Simulation summary

Within DFT (r2SCAN), MgCr2Se4 [Fd-3m] is found to have a mean Bader basin volume (Mg) of 6.9 Å³, a mean Bader basin volume (Cr) of 10.9 Å³ and a mean Bader basin volume (Se) of 31.3 Å³.